Simulation summary

r2SCAN+rVV10 run on ZnLiRbTe2 (space group I-4m2) finished: electron density of states mass = 0.21 m_e, effective density of conduction states at 300 K = 2.4e+18 per cm³, distance to the next conduction band = 1.07 eV, hole mass = 0.95 m_e, hole density of states mass = 7.5 m_e, effective density of valence states at 300 K = 5.1e+20 per cm³
r2SCAN+rVV10 run on C10H4Cl6N2 (space group C2/c) finished: electrons per atom (filled shells, Cl 3p) = 5.0, band centre from the valence band top (filled shells, Cl 3p) = -2.49 eV